First-principles data

When F$_{\mathrm{O}}$-N$_{\mathrm{O}}$ in monoclinic InGaZnO$_4$ in P2/m (Ga and Zn ordered in rows, charge +1, spin 1/2, on the O site with 2 Ga and 2 Zn at a mean 2.03 Å and the O site with 3 In and 1 Zn at a mean 2.12 Å, about Cs symmetry, nucleus: Zn with 4 O at 1.94 to 2.02 Å, 2.57 Å from the atom with the most spin) is calculated with HSE06 (remark: the isotropic part lacks core polarization), the a$_{iso}$(⁶⁷Zn) is -14.5 MHz and the ⁶⁷Zn anisotropic hyperfine constant b (A∥ = a + 2b) is 1.91 MHz.
When Ge$_{\mathrm{Si}}$-O$_{\mathrm{i}}$ in α-quartz SiO$_2$ (charge -1, spin 1/2, about C1 symmetry, nucleus: O with 2 Si at 1.59 to 1.62 Å, 4.49 Å from the atom with the most spin) is calculated with HSE06, the p-orbital spin population in the atom's PAW sphere is 0.010 electrons.